| Compound | Space group | Case | Functional | Remark | ⁷³Ge isotropic HF parameter a [MHz] | Anisotropic ⁷³Ge hyperfine coupling constant b (A∥ = a + 2b) [MHz] |
|---|---|---|---|---|---|---|
| zinc-blende Si0.5Ge0.5 | #216 | germanium vacancy, an ordered alloy, charge -3, spin 1/2, about C2v symmetry, nucleus: Ge with 4 Si at 2.41 to 2.46 Å, 4.35 Å from the atom with the most spin, mean of 4 alike | DD-PBE0 on HSE06 geometries | a lower, rearranged state exists; the state is in doubt; the isotropic part lacks core polarization | -5.45 | -0.81 |
| Ge | - | boron-vacancy complex, at the measured lattice, charge 0, spin 1/2, about Cs symmetry, nucleus: Ge with 4 Ge at 2.45 to 2.46 Å, 6.26 Å from the atom with the most spin, mean of 2 alike | r2SCAN on HSE06 geometries | sensitive to the k-mesh; rough, as it's sensitive to the k-mesh; the isotropic part lacks core polarization | -8.27 | -1.04 |
| α-quartz GeO2 | - | oxygen divacancy, charge +1, spin 1/2, about C1 symmetry, nucleus: Ge with 4 O at 1.70 to 1.92 Å, part of the defect, 4.74 Å from the atom with the most spin | PBEsol on HSE06 geometries | this charge is never the stable one; the isotropic part lacks core polarization | -0.02 | -0.02 |